{"compound": "gallium monoarsenide", "system": "gallium-site calcium (Ca_Ga), ground-state configuration in each charge state", "method": "HSE06", "isotropic principal value of the elastic dipole (positive if it expands the crystal) (charge -1, Fermi level at the valence band top) [eV]": 9.7}